Simulation summary

Crystal & Space group & Case & Method & Result \\
\hline
monoclinic Al2 O5 V1 & C2/c & start: HSE06 & DFT (HSE06) & HSE06 starting-point band gap for G0W0 3.25 eV \\
orthorhombic B2 O4 Sr1 & Pbcn & - & r²SCAN & formation energy per atom -2.92 eV atom⁻¹ \\
monoclinic Bi1 In1 S2 Se1 & P2$_1$/m & - & r²SCAN & bulk elastic modulus 30 GPa \\
(100) orthorhombic La2 Mg1 O4 surface & Cmce & - & r²SCAN & valence band maximum below the vacuum level 5.50 eV \\
tetragonal Al2 Mn1 Ru1 & P4/mmm & - & PBEsol+DMFT at 600 K with a fixed double counting, paramagnetic & gap in the paramagnetic DMFT spectral function 0.0 eV; largest DMFT instantaneous local moment m$_{inst}$ along the spin quantisation axis 2.94 μB; max. long-lived local moment m$_z$ (DMFT, PM phase) 2.58 μB \\
monoclinic Ba6 Br1 H2 N3 & C2/m & - & r²SCAN & mass density 4.94 g cm⁻³; E$_{compound}$ − E$_{competing}$ phases 42 meV per atom; E$_{coh}$ 3.61 eV atom⁻¹ \\
orthorhombic O4 Rh1 Ru1 & Cmmm & - & r²SCAN & shear elastic modulus 109 GPa; Young's modulus of elasticity 288 GPa \\
β-CaGe$_2$ & - & - & r²SCAN & mean atomic volume 23.4 Å³/atom \\
(0001) 1T-ZrSe$_2$ surface & - & - & r²SCAN+rVV10 & E$_{surf}$ 0.16 J/m^2 \\
crednerite (CuMnO$_2$) & - & gap: own, wavelength: 589, thickness: 500 & r²SCAN+U+rVV10 with independent particles and r²SCAN+U+rVV10's gap & spread of the absorption onset energy E$_{onset}$ between polarisations 0.17 eV; absorption coefficient at 589 nm 11.74 per μm; photovoltaic efficiency limit for an absorber thickness of 500 nm 25.2 %; high-frequency dielectric constant ε$_∞$ in the independent-particle approximation 6.95 \\
cubic Ba2 Mo1 O6 Zn1 & Fm$\bar{3}$m & - & AFQMC on the volume (with the RPA's size correction) & AFQMC bulk modulus 152.1 GPa; AFQMC atomic volume 13.30 Å³/atom; volume correction ΔV/V from AFQMC -0.3 % \\
Ho6NiSe5 & C2/m & (10-1) surface, no spin & r²SCAN & electron work function 2.99 eV \\
tetragonal Ba2 O9 Ta5 & P4/mmm & - & GGA-PBEsol & ω$_{ln}$ 30.2 meV; electron–phonon coupling constant times mean square phonon energy 313 meV² \\
monoclinic As3 Sb1 Te6 & Cm & - & r²SCAN+rVV10 & shear elastic modulus 17 GPa; Young's modulus of elasticity 42 GPa \\
orthorhombic Co1 Ir1 O4 & Cmmm & - & r²SCAN & bulk elastic modulus 279 GPa \\
orthorhombic Mn3 Ni1 P2 & Pmc2$_1$ & - & r²SCAN & calculated bandgap energy 0.00 eV \\